First-principles data

crystal  symmetry  system  functional  result
Ti2NbSn  Ama2, no. 40  neutral Sn antisite on the Ti site (site 2 of 2), relative to the pure elements, supercell of 32 atoms  SevenNet-l3i5 (machine-learned potential)  formation energy 0.82 eV
Hg2SiTe4  I-4  Ga substituting for Si, 1 in 5  DFT (PBEsol)  substitution energy -0.16 eV
Mg5Ag5Zn2  C2/m, no. 12  -  SG4  density of states within about 0.4 eV of the Fermi level 0.292 states/eV per atom
Sr4CaO5  I4/m, no. 87  (110) surface plane, thickness t = 16.9 Å  rigid-ion Morse (force field)  surface energy 0.92 J/m²